1. gas-phase oxidative addition of PH3 to Ru(dmbd)(CO)2 to give RuH(dmbd)(PH2)(CO)2, dmbd: 2,3-dimethylbutadiene: ωB97X-D3(BJ) (remark: a species has a lower, rearranged form) Hirshfeld charge on the Ru in the product 0.27 e